Simulation summary

rev-vdW-DF2 gives InBN2 (space group Pmmn, no. 59) a formation energy from the elements of -0.1 eV per atom. LDA gives Li8SiGeO8 (space group Amm2, no. 38) (remark: doubtful: it includes the strain energy of another functional's geometry) a formation energy from the elements of -2.4 eV per atom. PBE predicts that a two-dimensional (2D) nanosheet of Al3Se2S has a formation energy from the elements of -0.8 eV per atom. PET-OMat-S (machine-learned potential) predicts that W2MoTaS8 (space group P-6m2, no. 187) (remark: doubtful: it includes the strain energy of another functional's geometry) has a formation energy from the elements of -0.9 eV per atom.